Simulation summary

Mg4CuGa (C2/c), (001) surface, 9.5 Å film / optB86b-vdW (remark: doubtful: it includes the strain energy of another functional's geometry) / surface energy 0.96 J/m2
BaCdOS (P63mc), (11-20) surface, 8.3 Å film / r2SCAN / surface energy 0.59 J/m2
HgCs4P2 (R-3m), (11-20) face, 6.1-Å-thick slab / vdW-DF3-opt2 (remark: doubtful: it includes the strain energy of another functional's geometry) / surface energy 0.22 J/m2
InRuSc (P-62m), (10-10) face, 10.9-Å-thick slab / PET-MAD-S 1.6 (machine-learned potential) / surface energy 1.53 J/m2